Simulation summary

Dy6MoO12 [R-3, No. 148] by r²SCAN => modulus of rigidity (G) 73 GPa, elastic modulus (E) 189 GPa